Computed values

[optB88-vdW//rev-vdW-DF2] B–H bond scission in adsorbed BH to give adatoms on fluorine-precovered Mo(110) (10.7 F atoms/nm²), simulation cell of 1.12 nm² in the surface plane (remark: the same calculation in rev-vdW-DF2 missed its lab check on clean surfaces' barriers; the layer has a lower arrangement that the search missed; the barrier may be too high, as the path starts above the reactants' lowest state): Ea,rev (from separately adsorbed products) = 0.53 eV, change in transition-state energy from the clean surface, with both energies relative to the gas = 0.58 eV
[rev-vdW-DF2//r2SCAN+rVV10] otherwise H-covered 4H-SiC(000-1) with bilayer steps, reaction GeH4(g) → GeH3* + H* (dissociative adsorption; GeH3 goes to the C atom and H to the Si atom) at an atom of a step's edge and the lower terrace's nearest (bare Si and bare C), 2.62 nm² cell (remark: not checked against measurements): E_ads of the unreacted molecule (negative = bound) = -0.24 eV, reaction energy with the separated reactants as the zero of energy, to the product = -2.58 eV, reaction energy relative to the separated reactants, product at the best site found = -3.51 eV